First-principles data

Formula, Symmetry, System, Functional, Remark, Result
Zr2VSe6, -, two-dimensional (2D) nanosheet, PBEsol, -, net magnetic moment 0.13 μB per atom
HfZrSn2S8, P3m1, "neutral interstitial H, 36-atom supercell", PBE+D3(BJ), doubtful, net spin moment of the cell 0.392 μB; largest spin moment on one atom 0.058 μB
InAlBAs3 (11-20) surface, P3m1, 7.9 Å slab, PBE, -, ionization potential 5.04 eV
MgZnO2, P3m1, -, r2SCAN, -, volume 11.8 Å³ per atom